DFT results

Cu3Ag2Ge [R-3m] by SG4 -> volume 13.8 Å³/atom
InCd2NaSe2S2 [Fmm2] by r²SCAN+D4 -> energy of formation -0.92 eV/atom